Computed values

Formula  Space group  System  Functional  Calculated band gap [eV]  observed
ZnHfN2  Fdd2  -  vdW-DF3-opt2  2.2  -
Al₁₂Re  Im-3, cubic  (001) surface, 3.7 Å thick  DFT-r2SCAN  0.0  -
S₆TaW₂  Cm, monoclinic  two-dimensional crystal, 2-layer-thick film  HSE06+D3(BJ)  0.0  -
CoCu₇  P2₁/m, monoclinic  (010) surface, 5.0 Å thick  HSEsol  0.0  -
BaO₃Sn₂  Imma, orthorhombic  (001) surface, 15.4 Å thick  DFT-HSE06  1.6  -
Zr3RhPd2Al3  P-62m  (10-10) surface, 12.4 Å film  DFT-HSE06  0.0  -
Sb₃Se₄  R-3m, rhombohedral  -  HSE06+D3(BJ)  0.0  -
NaSSeY  R3m, rhombohedral  -  HISS  3.3  -
B₃O₁₅P₃PbSr₂  C2, monoclinic  -  DFT-r2SCAN  5.6  -
GaAlB2P4  Cm  (010) surface, 3.5 Å film  DFT-HSE06  2.3  -
MoSe₄Ta  Pmma, orthorhombic  two-dimensional crystal, 2-layer-thick film  vdW-DF2  0.0  -
Br₅Li₃Tl₂  C2/m, monoclinic  (010) surface, 8.3 Å thick  GAM  3.5  -
CuInMg₄  C2/c, monoclinic  -  r2SCAN+SOC  0.0  -
Ag₄In₂Zn  C2/m, monoclinic  (100) surface, 11.9 Å thick  DFT-r2SCAN  0.0  -
CdSe₅Sn₄  I4/m, tetragonal  -  DFT-HSE06  0.3  -
ScAl2  P6/mmm  (11-20) surface, 6.7 Å film  DFT-HSE06  0.0  bulk ScAl2 (C15 (Cu2Mg type), Fd-3m): band gap 0 eV (a metal, no gap)